Calculated properties

Task: estimate the GGA-PBEsol result for (101̄6)[12̄10] symmetric tilt grain boundary in hcp Zr (remark: the same calculation in r2SCAN missed its lab check).
Answer: interfacial energy of the grain boundary 0.658 J/m2

Task: estimate the HSE06 ΔSCF on r2SCAN+rVV10 geometries result for a C atom (bonded to 3 H and C; one of 2 alike) of intact adsorbed iPrOH on p(2×2) asymmetric-dimer phase of clean Si₀.₅Ge₀.₅(100) (coverage 0.82 per nm²) (remark: not checked against measurements; one random arrangement of the alloy).
Answer: C 1s BE shift relative to C bonded to 3 H and C in isolated gas-phase IPA, 2-atom average -0.51 eV

Q: What does GGA-PBEsol give for Hf₀.₅Zr₀.₅O₂:(Zn,W) in the polar Pca2₁ phase, on 6.25% and 6.25% of cation sites respectively (stress-free, one quasi-random Hf14Zr14Zn2W2O64 cell, lowest unconstrained path found for polarization reversal in 32 formula units) (remark: not checked against measurements)?
A: The ferroelectric switching barrier is 27.8 meV per formula unit.

Task: estimate the HSE06 at r2SCAN's lattice result for F on Te's site in zinc-blende CdTe [F-43m] (charge +1, C2v symmetry, local vibrational mode: the 2nd highest of 2).
Answer: harmonic vibrational frequency (64-site supercell, single k-point) 202 cm-1

Task: estimate the r2SCAN+rVV10 result for the reaction CH3* + H* → CH4(g) (recombinative desorption) at two bonded surface atoms (In-CH3 and N-H) on GaN (101̄0) surface, otherwise clean (1.32 nm² cell).
Answer: d(C–H) at the TS (bond formed) 1.36 Å, TS bond length of the In–C bond that is cleaved 2.41 Å, TS bond length of the N–H bond that is cleaved 1.46 Å and lower bound on the size of the imaginary frequency along the reaction coordinate at the TS 1546 cm-1

Q: What does rev-vdW-DF2 give for CH₃C(O)CHCCH₂* on Si-terminated IrSi(011) (b < a < c) at a preadsorbed Si coverage of 15.3 nm⁻² (1.57 nm² cell) (remark: the surface itself rearranges; the layer is metastable)?
A: The net atoms-in-molecules (AIM) charge of the adsorbate is -2.67 e, the ΔΦ_ads is -0.24 eV and the highest harmonic wavenumber of the adsorbate is 3020 cm-1.

Task: estimate the HSE result for a Sn-for-In substitution next to a missing In atom in bixbyite In₂O₃ (on the In site with 6 O neighbours at a mean 2.18 Å and the In site with 6 O neighbours at a mean 2.19 Å, net spin 2 μB at charge +2 and 1 μB at charge +1) (remark: such values missed their lab check).
Answer: PL FWHM (0 K, electron capture, initial charge +2) 0.48 eV

Task: estimate the r2SCAN+rVV10 result for Br/InP(110) with 10.9 Br atoms nm⁻² adsorbed on the originally clean surface (1.47 nm² cell) (remark: a rebuilt layer, which a real surface needn't reach).
Answer: ⟨q_Bader⟩ before modification, surface In sites taking up 1 added Br 0.94 e, mean QTAIM (Bader) atomic charge of surface In in the modified surface, 1 added Br attached 1.09 e, d_bb(In–P), mean over intact back bonds, before modification, surface In bonded to 1 added Br 2.565 Å and mean d(In–P) of intact back bonds, post-modification, surface In with 1 added Br 2.585 Å